Calculated properties

Q: What does r2SCAN meta-GGA give for inverse perovskite AlNSc3?
A: The shear modulus G is 93.8 GPa, the Young's modulus E is 222 GPa, the Poisson's ratio ν is 0.18, the D_calc is 3.42 g/cm³, the bulk modulus is 116 GPa and the AU is 0.00.
In experiments on it, the Young's modulus is 249 GPa (cubic).

Task: estimate the r2SCAN meta-GGA result for CsReO4 (Pnma).
Answer: elastic stiffness constant C44 6.3 GPa, elastic stiffness constant C55 9.4 GPa and elastic stiffness constant C66 7.3 GPa

Task: estimate the r2SCAN+rVV10 result for PdSiTe4 (C2/m, monoclinic).
Answer: elastic stiffness constant C11 50.0 GPa, elastic stiffness constant C12 25.5 GPa, elastic stiffness constant C13 20.9 GPa, elastic stiffness constant C22 105 GPa, elastic stiffness constant C23 41.6 GPa and elastic stiffness constant C33 118 GPa

Task: estimate the r2SCAN meta-GGA result for Pd2SiSr2 (Fdd2, orthorhombic).
Answer: principal component of the electric field gradient at the strontium site -7.62 ×10²¹ V/m², asymmetry parameter η of the Sr EFG tensor 0.79, magnitude of CQ(Sr) 56.2 MHz, highest zero-field quadrupole resonance frequency of the Sr nuclei 8.88 MHz, principal component of the electric field gradient at the palladium site -14.0 ×10²¹ V/m² and asymmetry parameter η of the Pd EFG tensor 0.77

Q: What does r2SCAN meta-GGA give for La3N3Pt2Si2 (I4/mmm, tetragonal)?
A: The V/N is 17.2 A^3/atom.

Task: estimate the r2SCAN meta-GGA result for Ca2Ga5Zn12 (R-3m, rhombohedral).
Answer: density of electronic states at εF 0.20 per eV per atom

Task: estimate the r2SCAN meta-GGA result for CrRh8 (I4/mmm, tetragonal).
Answer: ωp 6.89 eV, Fermi velocity vF (rms) 4.75 ×10⁵ m/s, ρ0λ product 5.48 ×10⁻¹⁶ Ω m², minimum plasma energy ħω_p 6.82 eV, maximum plasma frequency 7.01 eV and ρ × λ (best axis) 5.28 ×10⁻¹⁶ Ω m²

Task: estimate the r2SCAN+rVV10 shifted to the HSE06 gap result for Bi2Br2MgMnSe4 (C2/m, monoclinic).
Answer: theoretical onset–gap separation (E_onset − E_gap) 0.29 eV, direct absorption edge (α = 10 μm⁻¹) 2.65 eV, optical absorption coefficient for vertical transitions at a wavelength of 589 nm 0.028 per μm and photovoltaic efficiency limit of a 0.5 μm film from direct optical transitions 14.7 %

Task: estimate the r2SCAN meta-GGA result for Ag2ZnSiS4 (Pmn21).
Answer: shear modulus G 20.6 GPa, Young's modulus E 56.0 GPa, Poisson's ratio ν 0.36, D_calc 4.37 g/cm³, bulk modulus 66.1 GPa and AU 0.53
In experiments on Ag2ZnSiS4 (monoclinic, Pc), the density is 4.366 g/cm³ (calculated from X-ray cell).

Q: What does r2SCAN+rVV10 give for C18H14N2 (P21, monoclinic)?
A: The conduction-band density-of-states effective mass is 15 m0, the Nc at room temperature is 1.5e+21 cm⁻³, the energy offset of the second conduction band from the first is 0.00 eV, the effective mass of holes is 12 m0, the DOS effective mass m*_DOS (holes) is 13 m0 and the effective density of states in the valence band at room temperature is 1.2e+21 cm⁻³.

Task: estimate the r2SCAN meta-GGA result for RhRu6V5 (Immm, orthorhombic).
Answer: shear modulus G 103 GPa, Young's modulus E 275 GPa, Poisson's ratio ν 0.33, D_calc 9.90 g/cm³, bulk modulus 273 GPa and AU 0.32

Q: What does r2SCAN meta-GGA give for Ti5ZnBi2 (I4/mcm)?
A: The Bi 6p electron count per atom (filled states) is 3.8 and the Bi 6p-band center vs. EF (occupied states) is -3.70 eV.

Q: What does r2SCAN meta-GGA give for Ga3MnPt12 (P4/mmm, tetragonal)?
A: The formation energy from the elements is -0.47 eV atom⁻¹.

Task: estimate the r2SCAN meta-GGA result for Al2Y3 (P4/mbm, tetragonal).
Answer: Y 4d partial density of states at the Fermi level per eV per Y atom 0.91 and Al 3p partial density of states at the Fermi level per eV per Al atom 0.49

Q: What does r2SCAN+rVV10 give for As2CsRbZn2 (P-3m1, trigonal)?
A: The effective mass of electrons is 0.13 m0.

Task: estimate the r2SCAN meta-GGA result for RhRuSbSc (F-43m, cubic).
Answer: V/N 16.4 A^3/atom

Task: estimate the r2SCAN meta-GGA result for TiZn6Zr5 (Cmmm, orthorhombic).
Answer: ρλ along the worst axis 65.3 ×10⁻¹⁶ Ω m²

Q: What does r2SCAN meta-GGA give for VBO4 (I-4)?
A: The K/G is 0.82, the longitudinal sound velocity vL is 4.61 km/s, the transverse sound velocity is 3.14 km/s, the mean sound velocity vm is 3.42 km/s, the θ_Debye is 423 K and the κL,min is 1.0 W m⁻¹ K⁻¹.

Task: estimate the r2SCAN meta-GGA result for Hf3N8NbSc3 (R-3m, rhombohedral).
Answer: ε2 at 3 eV excluding the intraband (Drude) term 7.2 and ε2 at 5 eV excluding the intraband (Drude) term 4.6

Q: What does r2SCAN+rVV10 give for C14H12ClNO (Pc)?
A: The conduction-band density-of-states effective mass is 9.1 m0, the Nc at room temperature is 6.9e+20 cm⁻³, the energy offset of the second conduction band from the first is 0.00 eV, the effective mass of holes is 4.9 m0, the DOS effective mass m*_DOS (holes) is 4.6 m0 and the effective density of states in the valence band at room temperature is 2.4e+20 cm⁻³.

Q: What does r2SCAN meta-GGA give for Br7Cu7P12S9 (P63mc, hexagonal)?
A: The conduction-band density-of-states effective mass is 5.3 m0, the Nc at room temperature is 3.1e+20 cm⁻³, the energy offset of the second conduction band from the first is 0.00 eV, the effective mass of holes is 3.2 m0, the DOS effective mass m*_DOS (holes) is 3.9 m0 and the effective density of states in the valence band at room temperature is 2e+20 cm⁻³.

Task: estimate the r2SCAN meta-GGA result for C2Ca2Mn2N (C2/m, monoclinic).
Answer: Mn–N nearest-neighbor distance 1.84 Å, Mn–C nearest-neighbor distance 1.92 Å and Ca–N nearest-neighbor distance 2.43 Å

Q: What does r2SCAN meta-GGA give for Ba2ZrNbO6 (Fm-3m) (remark: metallic, and in good metals electrons carry most of the heat)?
A: The electronic thermal conductivity from the Wiedemann–Franz law at room temperature is 43 W m⁻¹ K⁻¹, the K/G is 1.81, the longitudinal sound velocity vL is 6.84 km/s, the transverse sound velocity is 3.86 km/s, the mean sound velocity vm is 4.29 km/s, the θ_Debye is 526 K and the κL,min is 1.4 W m⁻¹ K⁻¹.

Task: estimate the r2SCAN meta-GGA result for K3AmO4 (P2/c).
Answer: valence-band hole effective mass at an angle of 8° to the reciprocal axis c* 4.0 m0, hole effective mass at 8° from the a axis 9.7 m0 and hole mass along the b-axis 12 m0